crystal & symmetry & theory & remark & maximum zone-center phonon frequency (no LO-TO splitting) [cm-1] \\
\hline
LuS$_2$Tl & R-3m & r²SCAN & without LO-TO splitting & 283 \\
GaPOS3 & P1 & r²SCAN & without LO-TO splitting & 978 \\